Computed values

r2SCAN+rVV10 run on GaMe3 adsorbed on Si(100)-(2×1), with one F on each dimer atom, coverage 0.85 per nm², intact (remark: not checked against measurements; at best metastable, as a reacted form is lower in r2SCAN+rVV10) finished: adsorbate binding energy Eb (more negative = stronger binding) = -0.48 eV
harmonic transition-state theory on optB88-vdW//rev-vdW-DF2 run on CH2C(CH2)NH2(ads) → CH2C(CH2)NH(ads) + H(ads) on the Cu(111) surface (remark: the same calculation in rev-vdW-DF2 missed its lab check on barriers) finished: log10 k_fwd (s⁻¹) at 200 °C = -0.4, log10 k_fwd (s⁻¹) at 300 °C = 2.0, log10 k_fwd (s⁻¹) at 400 °C = 3.7, log10(k_rev/s⁻¹) at 300 °C, per site at unit coverages = 6.7